DFT results

crystal  symmetry  case  theory  work function [eV]
Ca2Pd2Cu intermetallic  Immm, #71  (100) facet, 8.5 Å thick film  GGA-PBEsol  3.3